vapor-phase ligand metathesis of W(CH3)3Br2 with Al(CH3)3 giving W(CH3)4Br and Al(CH3)2Br; PW6B95-D3(BJ)//ωB97X-D3(BJ) (remark: not checked against measurements; strong spin-orbit coupling is left out); transition-state enthalpy at 298 K (relative to the separated reactants, doublet path, step 1 of 2) -16.3 kJ/mol
bare (111)-oriented palladium surface, ordered monolayer of the thiol C8H18S (R-SH → RS* + ½ H2, R = octyl), surface density 4.36 molecules per nm², 2 in each cell; optB88-vdW on rev-vdW-DF2 geometries (remark: not checked against measurements; r2SCAN+rVV10's magnetism here may be an artefact); reaction energy per molecule (from the uncoated surface and the gas, negative if favourable) -2.36 eV
amorphous Al2O3 on bixbyite In2O3(001), W on In's site with added H (charge +4; at the interface; nearest its centre are O at 0.9 Å, H at 1.5 Å and W at 1.5 Å) in a stack; PBEsol on HSE06 geometries (remark: atoms' shifts narrowly missed their lab check; one small model of the interface; includes a wider rearrangement of the stack); initial-state O 1s binding-energy shift caused by the defect (one atom 2.8 Å from the defect's centre) 1.54 eV; initial-state O 1s binding-energy shift caused by the defect (one atom 2.9 Å from the defect's centre, the lower in value of 2 sorts there) 1.81 eV; initial-state O 1s binding-energy shift caused by the defect (one atom 2.9 Å from the defect's centre, the higher in value of 2 sorts there) 2.40 eV; initial-state In 3d binding-energy shift caused by the defect (one atom 3.1 Å from the defect's centre) 1.15 eV; initial-state Al 2p binding-energy shift caused by the defect (one atom 3.1 Å from the defect's centre) 1.30 eV; initial-state Al 2p binding-energy shift caused by the defect (one atom 3.6 Å from the defect's centre) 1.05 eV
amorphous ternary oxide containing gallium and zinc in a mole ratio of 2 to 1, O atom (bonded to 2 Ga and 1 Zn; 2.61 Å from the defect) at an O vacancy holding two H (charge +2; as one H on metal and a hydroxyl; the missing O was bonded to 2 Ga and 2 Zn; nearest metals Ga at 1.7 Å, Ga at 2.3 Å, Zn at 2.4 Å, Zn at 2.5 Å and Ga at 3.5 Å); HSE06 on r2SCAN geometries (remark: such values missed their lab check; a learned potential made the glass); quadrupole coupling C_Q of ¹⁷O 6.05 MHz
monoclinic ZrO2, substitutional As on the O site, O site with Zr coordination number 3 and average bond distance 2.09 Å, supercell moment 0 μB for charge +5, 1 μB for charge +4, metastable atomic arrangement for charge +4; DD-r2SCAN (remark: it has rearranged away from the named sites; one charge is never the lowest (negative U); the host also self-traps holes; such values missed their lab check); emission width at 0 K (hole capture at charge +4) 0.53 eV
hexagonal GaN, complex of substitutional O on the N site and substitutional Fe on the Ga site, charge 0, spin 2, about Cs symmetry, nucleus: N with 3 Ga at 1.90 to 1.92 Å and 1 Fe at 2.07 Å, 2.07 Å from the atom with the most spin; HSE06 hybrid DFT; isotropic ¹⁴N hyperfine coupling a 3.11 MHz; axial ¹⁴N hyperfine coupling b (A∥ = a + 2b) 0.59 MHz; quadrupole coupling eQVzz/h of ¹⁴N -1.10 MHz; field-gradient asymmetry η 0.23; net spin on the atom (in its Voronoi cell) 0.048 electrons; net s spin on the atom (in its PAW sphere) 0.004 electrons
near-interface Ge dangling bond backed by three Ge, SiO2 on Ge(001), 0.7 Å from interface 1 on the Ge side; TASK (remark: one site in one model; the same calculation in HSE06 failed its lab check on Si and SiC); effective correlation energy U (charge 0) 0.48 eV
Si(100)-(2×1), with one H on each dimer atom, band of the Si-H stretch of SiH bonded to three Si (4 modes per cell) at the reacting site before the step Si-H* + Mo(NtBu)2(NMe2)2 → Si-Mo(NtBu)2(NMe2)* + HNMe2, 1.2 nm² cell; DFT (PBEsol); harmonic wavenumber (intensity-weighted mean) 2097 cm-1
cubic CdS (F-43m, No. 216), substitutional Ir on the Cd site; r2SCAN with HSE06 band edges (remark: spin-orbit coupling matters here, and is left out; less sure for a partly filled d or f shell; a charge may not be stable; an unsure finite-size correction); transition level above valence band (+3/+2) 0.12 eV; transition level below conduction band (+3/+2) 1.98 eV
the aqueous cleavage of the Ge-O bond of Ge(OH)3-OGe(OH)3 (a cluster model of GeO2) by HF2⁻, 6 further explicit waters, etchant at 1 mol/L, associative path; ωB97M-V/SMD//B3LYP-D4 (remark: this method missed its lab check; the vibrations don't confirm a saddle); electronic energy of the third transition state relative to the separated reactants (Ge-O breaks) -65.2 kJ/mol
bixbyite In2O3, complex of substitutional Mo on the In site and substitutional Mg on the In site, charge +1, spin 1/2, on the In site with 6 O at a mean 2.18 Å and the In site with 6 O at a mean 2.19 Å, about C1 symmetry, nucleus: Mo with 6 O at 1.81 to 2.20 Å, part of the defect and with the most spin; PBEsol on HSE06 geometries; net spin on the atom (in its Voronoi cell) 0.652 electrons
supported 5-atom Al cluster on hydroxylated m-HfO2(-111) bearing 2.3 terminal and 2.3 bridging OH groups per square nanometre, energetically best arrangement flat on the substrate; r2SCAN+rVV10; shortest Al-Al distance within the cluster 2.50 Å; shortest distance to a surface O atom 1.91 Å; net Hirshfeld spin moment on the cluster 0.4 μB; adhesion energy against the free cluster frozen in this shape (positive if bound) 4.86 eV
amorphous ternary oxide containing indium and gallium in a mole ratio of 1 to 2, O atom (neighbours Ga at 1.84 Å (which has 5 O), Ga at 1.85 Å (4 O), In at 2.15 Å (6 O)), quenched sample no. 7, free of defects, convolved with a 1 eV broadening function, energies calibrated on the observed peak of ZnO; r2SCAN with half a core hole (remark: not checked against measurements; a learned potential made the glass); peak cross-section of the O K-edge absorption (1st of 3 peaks) 1.11 Mb; peak cross-section of the O K-edge absorption (2nd of 3 peaks) 0.99 Mb; peak cross-section of the O K-edge absorption (3rd of 3 peaks) 0.78 Mb
thermal ALD of Ni on Ni(111) from Ni(tmeda)Cl2, then Si2H6, doses: 10 Pa for 2 s then 100 Pa for 10 s, with 5 s purges, tmeda: tetramethylethylenediamine; a mean-field microkinetic model on r2SCAN+rVV10//rev-vdW-DF2 (worse than guessing on published processes) (remark: this model missed its lab check; the model has no sink for the precursor's carbon, so any that stays limits growth; some by-products' volatility is assumed; the precursor may be bound too weakly, as this method favours another spin; self-limited growth, with solid C favoured); net Ni growth per cycle (400 °C) 4.0 atoms/nm²
4H-SiC (P63mc), Al on Si's site next to B on Si's site, 4H polytype, charge 0, on the Si site with 4 C at 1.88 to 1.89 Å and the Si site with 4 C at 1.89 to 1.90 Å, atom: B with 3 C at 1.60 to 1.66 Å, part of the defect; HSE06 ΔSCF on r2SCAN geometries (remark: such values missed their lab check, which had only other elements); core-level B 1s binding-energy shift (relative to B on Si's site at charge -1) 0.74 eV
antipolar o-HfO2 (001) film (Pbca, freestanding, 6 cation layers thick), bare slab with 2 Gd replacing Hf in the second cation layer and 1 oxygen vacancy per 52 Å² in-plane cell, indices in the 10.0 × 5.2 × 5.0 Å basis; r2SCAN+rVV10 (remark: not checked against measurements; includes a move of the O vacancy to the surface; the k-mesh can miss a band edge; 4f levels left out); ionisation energy (face near the dopants) 7.04 eV; ionisation energy (far face) 7.03 eV; electron affinity (face near the dopants) 3.48 eV; electron affinity (far face) 3.47 eV; calculated band gap (counting any surface states) 3.6 eV
reaction MoOF4* + H* → MoOF3* + HF* on Mo(110) precovered with 10.7 H per nm², 1.12 nm² surface supercell; harmonic transition-state theory on RPBE//rev-vdW-DF2 (remark: the barrier may be too high, as the path starts above the reactants' lowest state; the barrier may be too low, as DFT didn't follow the whole path; may be too fast, as any rise to the separated fragments isn't counted); log10 of the forward rate constant in s⁻¹ (200 °C, per site at unit coverages) -4.6; log10 of the forward rate constant in s⁻¹ (300 °C, per site at unit coverages) -1.5; log10 of the forward rate constant in s⁻¹ (400 °C, per site at unit coverages) 0.8
Si–N bond cleavage in SiF3-NHBH2 (a cluster model of SiBN) by HF in aqueous solution, associative attack at 1 molar etchant, with 3 more water molecules included explicitly; LC-ωPBE-D3(BJ)/SMD//B3LYP-D4 (remark: this method missed its lab check); Gibbs energy of the reactant complex relative to the separated reactants (25 °C) 27.8 kJ/mol; Gibbs energy of the first transition state relative to the separated reactants (Si-F forms and 2 H transfers, 25 °C) 34.2 kJ/mol; Gibbs energy of the first intermediate relative to the separated reactants (adduct, 25 °C) 4.6 kJ/mol; Gibbs energy of the second transition state relative to the separated reactants (2 H transfers, 25 °C) 40.6 kJ/mol; Gibbs energy of the second intermediate relative to the separated reactants (adduct, 25 °C) 19.7 kJ/mol; Gibbs energy of the product complex relative to the separated reactants (25 °C) -35.7 kJ/mol
gaseous W(C6H6)(CO)3, from the crystal with space group P21/m, 2 formula units per primitive cell; rev-vdW-DF2; lowest harmonic wavenumber 5 cm-1
amorphous phase of In-Ga-Zn-O with 2:1:2 cation stoichiometry, In atom (bonded to 5 O; to 6 O without the defect; 2.28 Å from the defect) at an O vacancy (charge +2; the missing O was bonded to 2 In and 1 Zn; nearest metals In at 2.3 Å, Zn at 2.6 Å, Zn at 2.8 Å, In at 2.9 Å and Zn at 3.2 Å); r2SCAN meta-GGA (remark: not checked against measurements; a learned potential made the glass; without the cell's charged background, about 0.2 eV higher per unit of positive charge; with the core hole its sign may differ); initial-state In 1s binding-energy shift (relative to its element's mean in the defect-free film) 0.74 eV; initial-state In 1s binding-energy shift (relative to the same atom without the defect) 0.60 eV
interstitial O atom in the vicinity of the a-Al2O3/a-InGa3Zn2O8 interface, 0.2 Å deep in amorphous Al2O3 measured from interface 1, +1 state with 1 Ga and 1 O neighbours, -2 state with 2 Ga and 1 Zn neighbours; HSE06 hybrid DFT (remark: one site in one model; its depth differs with its charge); net spin moment (charge state -1) 1 μB; length of the O atom's shortest bond, to Ga (charge state -1) 1.866 Å; intrinsic atomic orbital (IAO) charge of the O atom (charge state -1) -0.63 e; largest Hirshfeld spin of one atom, on O (charge state -1) 0.71 μB
TaN (P-62m, No. 189), interstitial Co atom; PBEsol on r2SCAN geometries (remark: not checked against measurements; may not be converged with the cell's size); solution energy (against bulk Co) 5.37 eV
cubic BAs (F-43m), Bi on As's site; HSE06 hybrid DFT; distance from the Bi atom to its nearest neighbour, B (charge 0) 2.23 Å; displacement of the Bi atom from the lattice site (charge 0) 0.01 Å
Ni2Si (Pnma, No. 62), free-standing 0.74 nm thick (100) film, 18-atomic-layer slab with two Ni-terminated surfaces, each cleaved 0.63 Å above the underlying Ni layer; PBEsol on rescaled r2SCAN geometries (remark: not checked against measurements); excess energy over the bulk crystal (0 K) 0.383 eV/atom; excess energy per nominal surface area (0 K) 2.13 J/m²